We ran GGA-PBE on orthorhombic ordered NbAs0.5P0.5(010) surface (space group #44) (slab thickness = 6.9 Å) and found that its average DOS within approximately ±0.2 eV of the Fermi level is 0.600 states/eV per atom.

When orthorhombic dicobalt phosphide is calculated with GGA-PBEsol, the cell length a is 5.411 angstrom, the lattice parameter b is 3.469 angstrom, the cell parameter along the c axis is 6.532 angstrom, the density is 8.064 g/cm3, the mean distance to the closest neighbouring atom is 2.164 angstrom and the average distance between P and its 9 nearest neighbours is 2.288 angstrom. When it is measured, a = 5.67 Å (oP12, on the paper's own axes) and the density is 7.546 g/cm³ (x-ray).